r²SCAN+rVV10 predicts that the band of the antisymmetric Hf-Cl stretch of Cl bonded to Hf (one mode per cell) at the reacting site after the step Ga-O-H* + HfCl4 → Ga-O-HfCl3* + HCl (earlier: GaMe3 binds at O-H and loses Me as CH4, then H2O replaces the grafted group's Me with OH, releasing CH4 (twice)) on α-cristobalite SiO2(101) with a single-silanol density of 4.9 nm⁻² (1.6 nm² cell) (remark: such values missed their lab check in r2SCAN+rVV10; the product may have lower forms; less sure, as it couples to atoms that were held) has a harm. freq. of 358 cm^-1 and a harmonic wavenumber with deuterium substituted for hydrogen of 356 cm^-1.

HSE06 ΔSCF on r²SCAN+rVV10 geometries gives a surface O atom (bonded to Hf, and to O of the adsorbate; 0.3 Å above the adsorbate-free surface's top heavy atom) beside intact adsorbed O3 on bare monoclinic HfO2(001) (coverage 0.95 per nm²) (remark: its lab check passed, but had no case like this; the surface is metastable, as it has a lower form; at best metastable, as a reacted form is lower; a bond of the surface opens; less sure, as electrons probably drifted into a level that the hole pulls down) an O 1s core ionization energy (relative to the vacuum level of the surface with no adsorbate, calibrated using one experimental peak) of 537.43 eV and an EB(O 1s) − EB(substrate O 1s) of 1.38 eV.